Computed values

Within LAK + Boltzmann transport with a constant relaxation time, YRe4Si2 (space group P42/mnm) (r2SCAN structure) (remark: the same calculation in r2SCAN missed its lab check on Hall coefficients for a constant mean free path; so anisotropic that a polycrystal's value can lie far from the mean) is found to have an ordinary Hall coefficient R0 at 295 K in a weak field parallel to a (negative for electron-like carriers) of 1.98 ×10⁻¹⁰ m³/C, a low-field ordinary Hall coefficient RH at 295 K for B ∥ c of -0.221 ×10⁻¹⁰ m³/C and an ordinary RH at 295 K (low-field limit, directional average, negative if electron-like) of 1.24 ×10⁻¹⁰ m³/C.
Within r2SCAN+rVV10, a t-HfO2 (101) slab in vacuum (P42/nmc, 5 cation layers) (indexing cell 3.6 Å × 3.6 Å × 5.2 Å, H2O uptake of 3 per 45 Å² per side) (remark: not checked against measurements; it may have no barrier to the lower form; only metastable) is found to have a layer-averaged cation Bader charge (cation layer 1 from the surface, mean of top and bottom) of 2.67 e, a layer-averaged cation Bader charge (cation layer 2 from the surface, mean of top and bottom) of 2.67 e and a layer-averaged cation Bader charge (cation layer 3 from the surface, mean of top and bottom) of 2.67 e.
Within PBEsol with spin–orbit coupling + Boltzmann transport, fcc Ir(100) roughened by a two-layer-high mound of about one monolayer of its own atoms (in-plane cell area 118 Å²) (remark: the same calculation in r2SCAN missed its lab check) is found to have a diffusivity of surface scattering, 1 - p (0 if perfectly specular) of 0.874 and a surface-scattering contribution to the resistivity–thickness product per surface, thick-film limit of 6.72 μΩ cm nm.
Within hybrid DFT (HSE06), Cr on Al's site in α-Al2O3 (space group R-3c) (charge 0, spin 3/2, about C3 symmetry, nucleus: Al with 6 O at 1.85 to 1.99 Å, 2.64 Å from the atom with the most spin) (remark: the isotropic part lacks core polarization) is found to have a principal ²⁷Al hyperfine coupling of smallest magnitude of -0.48 MHz, a principal ²⁷Al hyperfine coupling of second-largest magnitude of -0.48 MHz and a principal ²⁷Al hyperfine coupling of largest magnitude of 2.40 MHz.
Within B2GP-PLYP-D3(BJ)//ωB97X-D3(BJ), gaseous TaClBr4 (name: tetrabromochlorotantalum) (remark: not checked against measurements) is found to have a vertical ionization energy of 10.12 eV, an adiabatic ionization energy (rearranged cation) of 9.30 eV, a vertical EA of 2.32 eV, an adiabatic electron affinity EA_ad of 2.60 eV and a VDE (anion) of 2.76 eV.
An O atom (bonded to 1 Si at 1.61 Å and 1 Sb at 1.96 Å with an angle of 151°; bonded to the added Sb; 0.1 Å into the amorphous SiO2 from the Si0.75Ge0.25/SiO2 interface at the channel's lower face) at a Si dangling bond (backed by two Ge and one O) with Sb in place of the Si (charge 0; at the Si0.75Ge0.25/SiO2 interface at the channel's lower face) in a stack of Si0.75Ge0.25(001) channel strained to Si with HfO2/SiO2 as gate dielectric was studied in hybrid DFT (HSE06) (remark: one small model of the interface; the alloy is an ordered stand-in), where its net charge on O from ground-state IAO population analysis equals -0.92 e.
the reaction HC3N(g) + e⁻ → C2H(g) + CN⁺(g) + 2e⁻ (parent molecule: cyanoacetylene) was studied in B2GP-PLYP-D3(BJ)//ωB97X-D3(BJ) (remark: this method's mean absolute error is over its lab check's limit), where its thermochemical threshold at 0 K equals 20.87 eV.
an isolated neutral Os–Au atom pair (pair energy minus the sum of the isolated-atom energies, lowest state found) was studied in scalar-relativistic MP2 (remark: not checked against measurements; lacks spin-orbit coupling, which matters here), where its energy relative to the separated atoms at R = 1.2 Å equals 126.2 eV, its energy relative to the separated atoms at R = 1.3 Å equals 79.75 eV, its energy relative to the separated atoms at R = 1.4 Å equals 50.33 eV, its energy relative to the separated atoms at R = 1.5 Å equals 31.57 eV, its energy relative to the separated atoms at R = 1.6 Å equals 19.56 eV and its energy relative to the separated atoms at R = 1.8 Å equals 6.427 eV.